First-principles data

r2SCAN+U gives CaMoF6 (P42/mcm) a maximum atomic magnetic moment μ_max of 1.12 Bohr magnetons, a saturation magnetic polarisation J_s of 0.00 T and a lowest energy among non-FM spin configurations, referenced to FM of -2 meV per magnetic atom.